PBEsol ΔSCF on r2SCAN+rVV10 geometries gives a Cl atom (in Cl2MoO; bonded to Mo, and to Rh of the surface) of reacted MoOCl4 (split into Cl2MoO (on Rh) and 2 × Cl (on Rh)) on clean Rh(111) (coverage 1.01 per nm²) (remark: its lab check passed, but had no case like this; other products may be lower) a Cl 2p3/2 BE (vs. E_F, one-point calibration to experiment) of 198.78 eV. HSE06 ΔSCF on r2SCAN+rVV10 geometries predicts that a Cl atom (bonded to Ge of the surface; accepting an H bond from O) of reacted ZrCl4 (split into Cl3HOZr (with OH from the slab, on O) and Cl (on Ge)) on Ge(100)-(2×1), with one OH and one H on each dimer, and every OH on the same side of the row (coverage 0.78 per nm²) (remark: its lab check passed, but had no case like this; other products may be lower) has a BE(Cl 2p3/2) relative to E_vac of the surface prior to adsorption (single-line experimental calibration) of 203.43 eV. PBEsol ΔSCF on r2SCAN+rVV10 geometries predicts that a Cl atom (bonded to Hf of the surface) of reacted PCl3 (split into Cl2P (on Hf and O) and Cl (on Hf)) on hydroxylated monoclinic HfO2(-111) surface (2.3 terminal OH/nm², 2.3 bridging OH/nm²) (coverage 0.76 per nm²) (remark: its lab check passed, but had no case like this; other products may be lower) has a BE(Cl 2p3/2) relative to E_vac of the surface prior to adsorption (single-line experimental calibration) of 202.86 eV. RPBE ΔSCF on r2SCAN+rVV10 geometries predicts that a Cl atom (bonded to 3 W of the surface; one of 3 alike) of reacted PCl3 (split into P (on W) and 3 × Cl (on W)) on clean W(110) (coverage 0.88 per nm²) (remark: its lab check passed, but had no case like this; other products may be lower) has a Cl 2p3/2 BE (vs. E_F, one-point calibration to experiment) of 199.60 eV.